Calculations on the ligand transfer Cl* + Ga(CH3)3 → CH3* + GaCl(CH3)2, which hands CH3 to a top Mg atom (originally bonded to 5 Cl) on (10-14) MgCl$_{2}$ surface (1.56 nm² cell) with r2SCAN+rVV10 (remark: this method missed its lab check on barriers; no saddle was found) yield a barrier height measured from the adsorbed state of 1.97 eV and a max_(i<j) (E$_{j}$ − E$_{i}$) along the reaction path, including desorption of 1.97 eV.
With HSE06 on r2SCAN+rVV10 geometries, we obtain for Be-doped m-ZrO$_{2}$ (P21/c), 3.12 cat% Be, with 1.56% compensating O vacancies (clamped to the polar phase's (111) plane at +2% biaxial strain, in its own lowest orientation, one quasi-random Zr31BeO63 cell) (remark: not checked against measurements) a highest occupied level relative to that of the polar Pca2_1 film, aligned at the anions of -0.12 eV and a conduction band minimum relative to that of the polar Pca21 film (aligned at the anions) of -0.31 eV.